DFT results

compound, case, method, remark, Ru 3d5/2 core-level binding energy relative to EF (calibrated against one experimental peak) [eV], Ru 3d5/2 chemical shift referenced to the substrate's own Ru 3d5/2 line [eV], initial-state contribution to the Ru 3d5/2 core-level shift relative to the substrate peak [eV], relaxation contribution to the Ru 3d5/2 chemical shift with respect to the substrate peak [eV]
bare Ru(0001), "surface Ru atom (bonded to 2 H and 9 Ru; level with the adsorbate-free surface's top heavy atom) beside the adsorbed product of the step SiH2* → SiH* + H* (earlier: SiH4 dissociates at its bond to H, then the fragment gives H to the face), coverage 0.99 per nm²", r²SCAN ΔSCF on r²SCAN+rVV10 geometries, "its lab check passed, but had no case like this; one H had left the Si atom beforehand, which the equation doesn't show; the product may have lower forms", 279.73, -0.26, -0.20, -0.06